Simulation summary

NbSnO4 in P2/c, no. 13
functional: DFT (PBEsol)
electronic density of states near the Fermi level (within about 0.4 eV): 0.274 states/eV per atom

Hf2CN in P2/m, no. 10
functional: r2SCAN meta-GGA
electronic density of states near the Fermi level (within about 0.4 eV): 0.212 states/eV per atom
ΔE vs. Pm order: -5.799 meV/atom

Ba3TaTi2O9 in P4/mmm, no. 123, +2% biaxial strain in the (001) plane
functional: DFT (PBE)
electronic density of states near the Fermi level (within about 0.4 eV): 0.198 states/eV per atom

Mo3ReS8 in P-6m2, no. 187
functional: r2SCAN meta-GGA
electronic density of states near the Fermi level (within about 0.4 eV): 0.256 states/eV per atom

NbW2MoSe8 in P3m1, no. 156
functional: PBE+D3(BJ)
electronic density of states near the Fermi level (within about 0.4 eV): 0.217 states/eV per atom

Ti2PdSi3 in C222, no. 21
functional: DFT (PBEsol)
electronic density of states near the Fermi level (within about 0.4 eV): 0.754 states/eV per atom

Co3NiSi8 in Cmmm, no. 65, -4.5% biaxial strain in the (001) plane, other dimensions held
functional: DFT (PBE)
electronic density of states near the Fermi level (within about 0.4 eV): 0.245 states/eV per atom

Ti8C5 in R-3m, no. 166, +1% biaxial strain in the (11-20) plane, other dimensions held
functional: r²SCAN+D3(BJ)-ATM
electronic density of states near the Fermi level (within about 0.4 eV): 0.477 states/eV per atom
energy difference ΔE with respect to the unstrained lattice: 3.388 meV/atom
mean in-plane stress σ_∥ (positive = tensile): 4.277 GPa

FeTe in Cmme
functional: r²SCAN+rVV10
electronic density of states near the Fermi level (within about 0.4 eV): 0.492 states/eV per atom
largest local magnetic moment (spin contribution): 2.725 Bohr magnetons
experiment: FeTe (P4/nmm): ordered moment 2.3 μB (for Fe, approximate)

HfVS4 in C2/m, no. 12, spins alternating (010) planes
functional: PBE+D3(BJ)
electronic density of states near the Fermi level (within about 0.4 eV): 0.497 states/eV per atom
largest local magnetic moment (spin contribution): 0.997 Bohr magnetons
energy relative to the ferromagnetically initialized configuration: 8.07 meV per V atom

W3GeO8 in Pmmm
functional: DFT-LDA
electronic density of states near the Fermi level (within about 0.4 eV): 0.400 states/eV per atom

CoNi3Si8 in C2/m, +2% uniaxial strain along [010]
functional: MS2
electronic density of states near the Fermi level (within about 0.4 eV): 0.179 states/eV per atom
energy difference ΔE with respect to the unstrained lattice: 2.185 meV/atom
uniaxial stress (+ tensile, − compressive): 2.733 GPa

Hf3NbFe8 in P3m1, no. 156, no spin
functional: DFT-LDA
electronic density of states near the Fermi level (within about 0.4 eV): 1.504 states/eV per atom

Fe2PBr in P4mm, no. 99, spins alternating (001) planes
functional: DFT-LDA
electronic density of states near the Fermi level (within about 0.4 eV): 0.696 states/eV per atom
largest local magnetic moment (spin contribution): 2.411 Bohr magnetons

Li3FeN2 in Ibam, no. 72, at 12 GPa
functional: LDA (VWN)
electronic density of states near the Fermi level (within about 0.4 eV): 0.407 states/eV per atom
spin polarisation in the vicinity of the Fermi level: -4.39 %
largest local magnetic moment (spin contribution): 0.080 Bohr magnetons

CoAl2 in P-3m1, no. 164, no spin
functional: DFT (PBE)
electronic density of states near the Fermi level (within about 0.4 eV): 0.714 states/eV per atom
energy relative to the ferromagnetically initialized state: 14.71 meV per Co atom

PtCu3Al8 in C222, no. 21
functional: DFT-LDA
electronic density of states near the Fermi level (within about 0.4 eV): 0.365 states/eV per atom

Co2Ni3Si10 in I4/mmm, no. 139, -2.25% biaxial strain in the (001) plane
functional: DFT (PBE)
electronic density of states near the Fermi level (within about 0.4 eV): 0.169 states/eV per atom
energy difference ΔE with respect to the unstrained lattice: 8.683 meV/atom
mean in-plane stress σ_∥ (positive = tensile): -4.943 GPa

PtNi7Si4 in P-3m1, at 5 GPa
functional: revPBE
electronic density of states near the Fermi level (within about 0.4 eV): 0.484 states/eV per atom

Ru8CuAl7 in I4/mmm, no. 139
functional: BLYP
electronic density of states near the Fermi level (within about 0.4 eV): 0.836 states/eV per atom

LiNbS2 in P-6m2
functional: DFT (PBEsol)
electronic density of states near the Fermi level (within about 0.4 eV): 0.327 states/eV per atom
ΔE vs. P63/mmc order: 282.9 meV/atom

TaMo3S8 in Pmm2
functional: r²SCAN+D3(BJ)
remark: doubtful
electronic density of states near the Fermi level (within about 0.4 eV): 0.210 states/eV per atom

Co5N8 in F-43m, no. 216
functional: DFT-LDA
electronic density of states near the Fermi level (within about 0.4 eV): 0.644 states/eV per atom
spin polarisation in the vicinity of the Fermi level: 0.34 %
largest local magnetic moment (spin contribution): 0.057 Bohr magnetons

ZrNb3O8 in Cm, no. 8, on the lattice of ZrTi3O8
functional: DFT (PBE)
electronic density of states near the Fermi level (within about 0.4 eV): 0.246 states/eV per atom

NiAuIn2 in P2/m, no. 10, -1.5% biaxial strain in the (100) plane
functional: DFT (PBE)
electronic density of states near the Fermi level (within about 0.4 eV): 0.386 states/eV per atom
mean in-plane stress σ_∥ (positive = tensile): -1.698 GPa

Fe2CoPt in Amm2, +3% uniaxial strain along [001]
functional: DFT-LDA
electronic density of states near the Fermi level (within about 0.4 eV): 1.104 states/eV per atom
spin polarisation in the vicinity of the Fermi level: -46.75 %
largest local magnetic moment (spin contribution): 2.703 Bohr magnetons

ReMoO6 in Cmmm, no. 65, +0.75% biaxial strain in the (100) plane
functional: r2SCAN meta-GGA
remark: doubtful
electronic density of states near the Fermi level (within about 0.4 eV): 0.217 states/eV per atom

Pt7Ge2Si2 in P3m1, on the lattice of Co7Ge2Si2
functional: AM05
electronic density of states near the Fermi level (within about 0.4 eV): 0.246 states/eV per atom

PtNi7Ge7Si in Cm, no. 8, +1.6% biaxial strain in the (001) plane, other dimensions held
functional: DFT (PBE)
electronic density of states near the Fermi level (within about 0.4 eV): 0.329 states/eV per atom

HfW3Ge2Si6 in Cm, no. 8
functional: DFT (PBEsol)
electronic density of states near the Fermi level (within about 0.4 eV): 0.250 states/eV per atom

AuInI4 in R-3m, no. 166
functional: optB88-vdW
electronic density of states near the Fermi level (within about 0.4 eV): 0.884 states/eV per atom

Sb10Te3 in R-3m, no. 166
functional: DFT-LDA
electronic density of states near the Fermi level (within about 0.4 eV): 0.208 states/eV per atom